First-principles data

With AFQMC, we obtain for BaSrPCl [R3m] a cohesive energy of 4.007 eV/atom.